Computed values

At the transition-state theory on optB88-vdW//r2SCAN+rVV10 level, the reaction O-H* + HfCp(OMe)3 → O-Hf(C5H5)(OMe)2* + MeOH (HfCp(OMe)3 = (cyclopentadienyl)trimethoxohafnium) at a full inhibitor layer of (dimethylamino)trimethylsilane (bound by SiMe3(NMe2) + H* → SiC3H9* + C2H7N; 2.8 per nm²), less one molecule per cell, on amorphous SiO2 surface bearing 4.1 OH groups per nm² (cell footprint 1.45 nm², gas pressure set to 10 Pa) (remark: not checked against measurements; one patch of a glass that a learned potential made; the slab has a lower form; with estimated vibrations) shows a base-10 logarithm of the per-site net rate in s⁻¹ at 150 °C, assuming no competing reactions of 4.0, a base-10 logarithm of the per-site net rate in s⁻¹ at 250 °C, assuming no competing reactions of 2.7 and a base-10 logarithm of the per-site net rate in s⁻¹ at 350 °C, assuming no competing reactions of 1.4.